Calculated properties

Crystal, Space group, System, Functional, Remark, Result
"HfCl4 adsorbed on fluorinated rutile SnO2(110), with 4.7 terminal F and 4.7 bridging F per nm²", -, "coverage 0.78 per nm², intact", HSE06-D3//r2SCAN+rVV10, "not checked against measurements; partly dissociated, with a bond stretched by over 18%; depends on the slab's thickness; a bond of the surface opens", E_ads (negative for stable adsorption) -1.44 eV
one Ru atom on free-standing monolayer 1H-MoSe2 with a vacancy of one Mo and three of its Se neighbours (cut from the upper face), -, where it lands from below, r2SCAN+rVV10, -, Bader partial charge of ruthenium 0.02 e; Hirshfeld magnetic moment of Ru 0.37 μ_B; N↑ − N↓ 2 μ_B; shortest Ru-Se distance 2.39 Å; shortest Ru-Mo distance 2.85 Å
the gas-phase dissociative ionization e⁻ + OsBr2 → OsBr⁺ + Br + 2 e⁻, -, -, ωB97M-V//ωB97X-D3(BJ), "not checked against measurements; includes a large, rough spin-orbit shift", 0 K thermochemical threshold energy 12.03 eV
α-cristobalite SiO2(101) with 4.9 Q³ silanols/nm², -, "surface O atom (bonded to Si, and to Hf of the adsorbate; 0.2 Å below the adsorbate-free surface's top heavy atom) beside the adsorbed product of the step O-Hf(C5H5)(NMe2)2* + H → O-Hf(C5H5)(NMe2)(NMeCH2)* + H2 (earlier: HfCp(NMe2)3 binds at O-H and loses NMe2 as HNMe2), coverage 0.61 per nm²", r2SCAN on r2SCAN+rVV10 geometries, the product may have lower forms, "ground-state Bader charge of O -1.48 e; Bader charge on core-ionised O, counting the hole's positive charge -0.84 e"
low-density amorphous InGaZnO4 (5.24 g/cm³), -, "24 Zn atoms, defect-free, quenched sample 5", DFT (r2SCAN), not checked against measurements; a learned potential made the glass, "std dev of initial-state ΔBE(Zn 1s) over atomic sites 0.37 eV; min. Zn 1s ΔE_B (initial state, vs. mean) -0.45 eV; most positive initial-state Zn 1s chemical shift from the average binding energy of these zinc atoms 0.96 eV"
wurtzite GaN, "P6_3mc, #186", "point defect O(i), charge -1, spin 1/2, about Cs symmetry, nucleus: Ga with 4 N at 1.95 to 1.99 Å, 4.31 Å from the atom with the most spin, mean of 2 alike", PBEsol on HSE06 geometries, this charge is never the stable one; the isotropic part lacks core polarization, ⁶⁹Ga isotropic hyperfine coupling -5.43 MHz; dipolar hyperfine coupling T(⁶⁹Ga) (A∥ = A_iso + 2T) 1.20 MHz
regular Si-O bond near the interface of HfO2/SiO2 on Si(001), -, "1.7 Å into the amorphous SiO2 from interface 1, the upper (001) face of Si against SiO2, total charge 0, reaction: among the atoms of Si-O + H2, a step that breaks Hf-H and H-H and forms O-H and Si-H", HISS, one path at one site in one model; not checked against measurements, E_IS relative to neutral site + H2(g) -0.24 eV; formation energy of the final state from the neutral site and gas-phase H2 1.78 eV
the reactant complex of the gas-phase reaction Ru(chd)(CO)2 + C6H5OH → RuH(OC6H5)(chd)(CO)2, -, "singlet; second reactant: a molecular model of a phenolic hydroxyl; surface modeled: an oxidised carbon mask, or a resist; chd: 1,3-cyclohexadiene", ωB97X-D3(BJ), -, length of the H–O bond that is cleaved in the reaction 0.97 Å; MBO of the H–O bond that breaks in the reaction 0.95; Ru-H bond distance (bond that forms during the reaction) 3.66 Å; Mayer bond order for the ruthenium–hydrogen bond established in the course of the reaction 0.00; Ru-O bond distance (bond that forms during the reaction) 3.87 Å; Mayer bond order for the ruthenium–oxygen bond established in the course of the reaction 0.00
the asymmetric 52.2° grain boundary (3 -4 0)/(2 -11 10) (Σ75) in bcc Mo, -, -, DFT (r2SCAN), not checked against measurements, grain boundary energy 2.03 J/m^2
"indium gallium oxide (amorphous, 1 In per 5 Ga)", -, "O atom (bonded to 1 In and 2 Ga; 3.09 Å from the defect) at an O vacancy holding one H (charge +1; as H on metal; the missing O was bonded to 3 Ga; nearest metals Ga at 2.0 Å, Ga at 2.2 Å, Ga at 2.7 Å, Ga at 3.0 Å and Ga at 3.3 Å)", LAK on r2SCAN geometries, such values missed their lab check; a learned potential made the glass; includes a lasting rearrangement of the glass, ¹⁷O quadrupolar coupling constant C_Q 3.65 MHz
gaseous SiI(NMe2), -, name: (dimethylamido)iodosilicon, ωB97X-D3(BJ), -, Hirshfeld charge of the silicon atom 0.19 e; Hirshfeld charge of the iodine atom -0.14 e; NMe₂ fragment Hirshfeld charge -0.04 e
(001)-oriented monoclinic HfO2 on amorphous SiO2, -, O atom (bonded to 1 H at 0.96 Å and 3 Hf at 2.18 to 2.28 Å; bonded to the added H; 4.5 Å into the monoclinic HfO2 from the interface) at interstitial H (charge +1; 4.8 Å into the monoclinic HfO2 from the interface) in a stack, PBEsol ΔSCF on HSE06 geometries, atoms' shifts narrowly missed their lab check; one small model of the interface, O 1s core-electron binding energy (CEBE) minus its mean inside the monoclinic HfO2 without the defect 2.10 eV; initial-state binding-energy shift ΔE_init of O 1s w.r.t. the interior average of pristine monoclinic-phase HfO2 1.35 eV; final-state contribution to the O 1s core-level shift relative to the average line inside defect-free monoclinic HfO2 0.75 eV
"titanium-doped HfO2 in the polar Pca2_1 phase, Ti on 25% of cation sites", -, "stress-free, one quasi-random Hf24Ti8O64 cell, single domain, axis 1 the long one and 3 along the polarization as counted from fluorite", DFT (PBEsol), not checked against measurements, stiffness coefficient C44 80 GPa; stiffness coefficient C55 69 GPa; stiffness coefficient C66 116 GPa
HfO2 in the monoclinic P21/c phase with cation-site fractions of 12.5% Y and 6.25% Ce and a compensating O-site vacancy fraction of 3.12%, -, "stress-free, one quasi-random Hf26Y4Ce2O62 cell", DFT (PBEsol), not checked against measurements; the polar phase is strongly distorted, energy referenced to the polar Pca21 structure -8.5 meV per formula unit
the gas-phase ion-pair formation e⁻ + Mo(CO)5(PF3) → Mo(CO)5⁺ + PF3⁻ + e⁻, -, -, ωB97M-V//ωB97X-D3(BJ), not checked against measurements; far from the other functionals, 0 K thermochemical threshold energy 9.81 eV
gaseous ZrF4(NMe3), -, name: tetrafluoro(trimethylamine)zirconium, ωB97M-V without VV10//ωB97X-D3(BJ), -, magnitude of the dipole moment 5.55 D
the reaction IrH(CO)3* → Ir(CO)3* + H* on Ir(111), -, -, harmonic transition-state theory on RPBE//rev-vdW-DF2, -, "log10(k_f/s⁻¹) at 200 °C 12.3; log10(k_f/s⁻¹) at 300 °C 12.5; log10(k_f/s⁻¹) at 400 °C 12.7; log10 of the reverse rate constant in s⁻¹ at 300 °C, per site at unit coverages 10.8"
an isolated pair of neutral Zn and Ag atoms, -, "lowest electronic state found, spin-unrestricted", scalar-relativistic r2SCAN, -, N↑ − N↓ at 0.3 Å separation 1; N↑ − N↓ at 0.35 Å separation 1; N↑ − N↓ at 0.4 Å separation 1; N↑ − N↓ at 0.45 Å separation 1; N↑ − N↓ at 0.5 Å separation 3; N↑ − N↓ at 0.6 Å separation 1
dimerized Si(100)-(2×1) surface saturated with one H atom per dimer atom, -, "reaction MoCp2H2 → MoH(C5H5)2* + H* (opening one of the surface's Si-Si bonds; MoCp2H2 = bis(cyclopentadienyl)dihydridomolybdenum), 1.18 nm² cell, gas at 10 Pa", transition-state theory on optB88-vdW//r2SCAN+rVV10, "r2SCAN+rVV10 missed its lab check on sticking probabilities; the product can fall back, so it assumes a further step that takes 1 s", "log10 of the net turnover frequency in s⁻¹ at 150 °C, neglecting competing reactions -11.3; log10 of the net turnover frequency in s⁻¹ at 250 °C, neglecting competing reactions -9.4; log10 of the net turnover frequency in s⁻¹ at 350 °C, neglecting competing reactions -9.1; log10 of the net turnover frequency in s⁻¹ at 450 °C, neglecting competing reactions -9.7"
"hydroxylated monoclinic HfO2(-111), with 2.3 terminal OH and 2.3 bridging OH per nm²", -, "surface O atom (bonded to Hf, and to Mo of the adsorbate; 0.7 Å above the adsorbate-free surface's top heavy atom) beside the adsorbed product of the step O-MoF5* + H2O → O-MoF4(OH)* + HF (earlier: MoF6 binds at O-H and loses F as HF), coverage 0.76 per nm²", HSE06 ΔSCF on r2SCAN+rVV10 geometries, "its lab check passed, but had no case like this; the product may have lower forms; less sure, as electrons probably drifted into a level that the hole pulls down", binding energy E_b of the oxygen 1s level with respect to the vacuum level of the surface without adsorbates (calibrated to one measured line) 537.21 eV; O 1s chemical shift referenced to the substrate's own O 1s line 2.01 eV
TaNi2, I4/mmm, r2SCAN structure, PBEsol + Boltzmann transport with a constant relaxation time, the same calculation in r2SCAN missed its lab check on Hall coefficients for a constant mean free path; the lattice has imaginary phonons at 295 K in one or more functionals, "weak-field ordinary Hall coefficient at 295 K with the magnetic field along the a axis 2.76 ×10⁻¹⁰ m³/C; low-field ordinary R_H (295 K, H ∥ c) 2.36 ×10⁻¹⁰ m³/C; ordinary Hall effect (OHE) coefficient averaged over orientations at 295 K (weak field, negative for electrons) 2.62 ×10⁻¹⁰ m³/C"
aqueous [In(S2O3)(H2O)5]⁺, -, "octahedral, singlet, ligand bound by 1 S; ligand, in any protonation state: thiosulfate", ωB97M-V/SMD//B3LYP-D4 with no outer waters, -, IAO charge on In 1.48 e; IAO-derived net charge of bound S2O3 -1.26 e; mean IAO fragment charge per aquo ligand 0.16 e; IAO partial charge of the most positively charged hydrogen atom 0.444 e
pristine (0001) facet of α-phase Al2O3, -, "surface Al atom (bonded to 3 O, and to Cl of the adsorbate; 0.3 Å above the adsorbate-free surface's top heavy atom; one of 3 alike) beside intact adsorbed TaCl5, coverage 0.73 per nm²", PBEsol ΔSCF on r2SCAN+rVV10 geometries, "its lab check passed, but had no case like this; its calibration, in a metal, may not carry over", binding energy E_b of the aluminum 2p3/2 level with respect to the vacuum level of the surface without adsorbates (calibrated to one measured line) 78.75 eV
rhombohedral Sc7Cl12, "R-3, #148", -, optB88-vdW//rev-vdW-DF2, not checked against measurements; has imaginary modes; its phonons are doubtful; open d shells are described poorly without a U, "heat of formation at 298 K from solid scandium and Cl2 gas at 1 bar, with harmonic phonons -2.041 eV per atom"